Computed values

At the DFT-r2SCAN level, SrMg2In in P4/nmm shows a Drude plasma energy ħΩ_p of 4.12 eV, an RMS Fermi velocity of 6.41 ×10⁵ m/s, a bulk resistivity × electron mean free path of 19.8 ×10⁻¹⁶ Ω m², a lowest Drude plasma frequency of 1.70 eV, a maximum plasma frequency of 4.90 eV and a resistivity–mean free path product along the best axis of 14.1 ×10⁻¹⁶ Ω m².
According to DFT-r2SCAN, CrMnP2 in P21/m has a Drude plasma energy ħΩ_p of 2.39 eV, an RMS Fermi velocity of 2.74 ×10⁵ m/s, a bulk resistivity × electron mean free path of 25.4 ×10⁻¹⁶ Ω m², a lowest Drude plasma frequency of 1.92 eV, a maximum plasma frequency of 2.65 eV and a resistivity–mean free path product along the best axis of 20.9 ×10⁻¹⁶ Ω m².
According to DFT-r2SCAN, ZrTi4Ga2 in Cmmm has a Drude plasma energy ħΩ_p of 2.93 eV, an RMS Fermi velocity of 3.02 ×10⁵ m/s, a bulk resistivity × electron mean free path of 18.5 ×10⁻¹⁶ Ω m², a lowest Drude plasma frequency of 1.78 eV, a maximum plasma frequency of 3.92 eV and a resistivity–mean free path product along the best axis of 10.4 ×10⁻¹⁶ Ω m².
At the DFT-r2SCAN level, BaNi2Si in Pmmn shows a Drude plasma energy ħΩ_p of 3.57 eV, an RMS Fermi velocity of 4.87 ×10⁵ m/s, a bulk resistivity × electron mean free path of 20.3 ×10⁻¹⁶ Ω m², a lowest Drude plasma frequency of 1.45 eV, a maximum plasma frequency of 4.30 eV and a resistivity–mean free path product along the best axis of 14.0 ×10⁻¹⁶ Ω m².
According to DFT-r2SCAN, Ir2ZnGe in P4/mmm has a Drude plasma energy ħΩ_p of 4.78 eV, an RMS Fermi velocity of 6.00 ×10⁵ m/s, a bulk resistivity × electron mean free path of 16.2 ×10⁻¹⁶ Ω m², a lowest Drude plasma frequency of 4.50 eV, a maximum plasma frequency of 5.29 eV and a resistivity–mean free path product along the best axis of 12.6 ×10⁻¹⁶ Ω m².
According to DFT-r2SCAN, CaCu2Zn3 in P6/mmm has a Drude plasma energy ħΩ_p of 6.49 eV, an RMS Fermi velocity of 8.40 ×10⁵ m/s, a bulk resistivity × electron mean free path of 10.7 ×10⁻¹⁶ Ω m², a lowest Drude plasma frequency of 5.82 eV, a maximum plasma frequency of 7.67 eV and a resistivity–mean free path product along the best axis of 7.99 ×10⁻¹⁶ Ω m².
According to DFT-r2SCAN, ZrCo6Si4 in P-6m2 has a Drude plasma energy ħΩ_p of 1.78 eV, an RMS Fermi velocity of 1.78 ×10⁵ m/s, a bulk resistivity × electron mean free path of 30.2 ×10⁻¹⁶ Ω m², a lowest Drude plasma frequency of 1.69 eV, a maximum plasma frequency of 1.83 eV and a resistivity–mean free path product along the best axis of 27.9 ×10⁻¹⁶ Ω m².
At the DFT-r2SCAN level, Fe2RhIr3 in Cmcm shows a Drude plasma energy ħΩ_p of 3.54 eV, an RMS Fermi velocity of 3.28 ×10⁵ m/s, a bulk resistivity × electron mean free path of 14.4 ×10⁻¹⁶ Ω m², a lowest Drude plasma frequency of 3.10 eV, a maximum plasma frequency of 3.74 eV and a resistivity–mean free path product along the best axis of 14.0 ×10⁻¹⁶ Ω m².
At the DFT-r2SCAN level, Zn2Ga2Sn in I4/mmm shows a Drude plasma energy ħΩ_p of 8.49 eV, an RMS Fermi velocity of 13.1 ×10⁵ m/s, a bulk resistivity × electron mean free path of 9.38 ×10⁻¹⁶ Ω m², a lowest Drude plasma frequency of 7.14 eV, a maximum plasma frequency of 9.10 eV and a resistivity–mean free path product along the best axis of 8.52 ×10⁻¹⁶ Ω m².
At the DFT-r2SCAN level, FeCo6Ni5 in Immm shows a Drude plasma energy ħΩ_p of 6.37 eV, an RMS Fermi velocity of 4.48 ×10⁵ m/s, a bulk resistivity × electron mean free path of 8.20 ×10⁻¹⁶ Ω m², a lowest Drude plasma frequency of 6.35 eV, a maximum plasma frequency of 6.38 eV and a resistivity–mean free path product along the best axis of 7.66 ×10⁻¹⁶ Ω m².
According to DFT-r2SCAN, Ca2Pd3Ga5 in Ibam has a Drude plasma energy ħΩ_p of 3.63 eV, an RMS Fermi velocity of 5.04 ×10⁵ m/s, a bulk resistivity × electron mean free path of 20.1 ×10⁻¹⁶ Ω m², a lowest Drude plasma frequency of 3.32 eV, a maximum plasma frequency of 4.04 eV and a resistivity–mean free path product along the best axis of 16.9 ×10⁻¹⁶ Ω m².
At the r2SCAN+rVV10 level, La6P3TeSe2 in C2/m shows a Drude plasma energy ħΩ_p of 3.50 eV, an RMS Fermi velocity of 5.75 ×10⁵ m/s, a bulk resistivity × electron mean free path of 24.1 ×10⁻¹⁶ Ω m², a lowest Drude plasma frequency of 3.14 eV, a maximum plasma frequency of 3.71 eV and a resistivity–mean free path product along the best axis of 22.1 ×10⁻¹⁶ Ω m².